{"formula": "LaAu9Zn3", "sg": "P-1, No. 2", "case": "neutral missing gold atom (v_Au) (12-fold site), supercell size: 26 atoms", "xc": "r2SCAN", "mean outward shift of the defect site's first shell of neighbours [Å]": -0.091, "largest shift of a host atom [Å]": 0.462}
{"formula": "K2NaInAs2", "sg": "C2/c, No. 15", "case": "germanium substituting for arsenic (Ge_As), 1/8 substitution", "xc": "AK13", "net spin moment of the cell [μB]": 1, "largest spin moment on one atom [μB]": 0.310}
{"formula": "Pb5SnS4Se2", "sg": "P-3m1, No. 164", "xc": "vdW-DF-cx", "remark": "doubtful: it includes the strain energy of another functional's geometry", "energy of formation [eV per atom]": -0.6}
{"formula": "MnBi2Te4", "sg": "P-1, No. 2", "case": "lead substituting for bismuth (Pb_Bi) (6-fold site), 1/8 substitution", "xc": "PBEsol", "remark": "not the ground state", "net spin moment of the cell [μB]": 19, "largest spin moment on one atom [μB]": 4.151}
{"formula": "HfNb4N5", "sg": "I4/m, No. 87", "case": "(100) surface plane, thickness t = 14.1 Å", "xc": "rev-vdW-DF2", "density of states within about 0.2 eV of the Fermi level [states/eV per atom]": 0.340}
{"formula": "MgRh4Ge6", "sg": "I-42m, No. 121", "case": "(001) surface plane, thickness t = 4.5 Å", "xc": "HSE06", "remark": "doubtful", "work function [eV]": 5.0}
{"formula": "Nb3Pd2", "sg": "I4/mmm, No. 139", "case": "(101) surface plane, thickness t = 11.0 Å", "xc": "r2SCAN+SOC", "theoretical band gap [eV]": 0.0}
{"formula": "NaLiTe", "sg": "Pnma, No. 62", "case": "(010) surface plane, thickness t = 9.1 Å", "xc": "HSE06", "electron affinity [eV]": 2.2}
{"formula": "β-niobium subcarbide", "case": "titanium substituting for niobium (Ti_Nb), 1/18 substitution", "xc": "PET-OMat-S (machine-learned potential)", "substitution energy [eV]": -0.4}
{"formula": "InGa2AlAs4", "sg": "Pmm2, No. 25", "case": "neutral missing arsenic atom (v_As) (next to 2 Al and 2 In), pure-element reservoirs, 32-atom supercell", "xc": "PBEsol+D3(BJ)", "remark": "doubtful: it includes the strain energy of another functional's geometry", "defect formation energy [eV]": 3.0}
{"formula": "Cs2MgCl4", "sg": "I4/mmm, No. 139", "case": "(100) surface plane, thickness t = 12.6 Å", "xc": "HSE06", "theoretical band gap [eV]": 5.2}
{"formula": "Ta2Sn", "sg": "I4/mmm, No. 139", "xc": "PBEsol", "density of states within about 0.4 eV of the Fermi level [states/eV per atom]": 0.495}
{"formula": "Mg2LaSi2", "sg": "I4/mmm, No. 139", "xc": "AM05", "density of states within about 0.4 eV of the Fermi level [states/eV per atom]": 0.444}
{"formula": "VIr3", "sg": "Pm-3m", "case": "Mg substituting for V, 12.5% Mg", "xc": "r2SCAN+SOC", "density of states within about 0.4 eV of the Fermi level [states/eV per atom]": 0.587}
{"formula": "K4SnPbSe2Te2", "sg": "Pm, No. 6", "xc": "HSE06", "energy of formation [eV per atom]": -0.9}
{"formula": "BaSrSH2", "sg": "C2/m, No. 12", "xc": "r2SCAN-L", "energy of formation [eV per atom]": -1.3}
{"formula": "ZrPtGa2", "sg": "Pnma", "case": "(001) surface, 14.8 Å film", "xc": "r2SCAN", "density of states within about 0.2 eV of the Fermi level [states/eV per atom]": 0.423}
{"formula": "Sc2MoO6", "sg": "P42/mnm", "case": "neutral Sc vacancy, 36-atom cell", "xc": "r2SCAN+D3(BJ)", "net spin moment of the cell [μB]": 1, "largest spin moment on one atom [μB]": 0.924}
{"formula": "Zr2Cr3Si", "sg": "P6_3/mmc, No. 194", "case": "neutral missing zirconium atom (v_Zr), pure-element reservoirs, 36-atom supercell", "xc": "LDA", "remark": "doubtful: it includes the strain energy of another functional's geometry", "defect formation energy [eV]": 4.2}
{"formula": "ZrTa2Ir2Ga2", "sg": "R-3m", "case": "(10-11) surface, 11.1 Å film", "xc": "HISS", "remark": "doubtful: it includes the strain energy of another functional's geometry", "surface energy [J/m²]": 2.6}
{"formula": "Li2PbO3 (lithium metaplumbate)", "case": "slab cut parallel to the (010) plane, film thickness ~14 Å", "xc": "HSE06", "ionization potential [eV]": 6.3}
{"formula": "ordered Hf0.5Zr0.5N", "sg": "P6_3/mmc, No. 194", "case": "(11-20) surface plane, thickness t = 4.8 Å", "xc": "HSE06", "theoretical band gap [eV]": 0.0}
{"formula": "Ta3B4", "sg": "Immm, No. 71", "xc": "HISS", "density of states within about 0.4 eV of the Fermi level [states/eV per atom]": 0.215}
{"formula": "SiGeC2", "sg": "Cm", "xc": "BEEF-vdW", "remark": "doubtful: it includes the strain energy of another functional's geometry", "energy of mixing from SiC and GeC in the P63mc structure [meV/atom]": 9.344}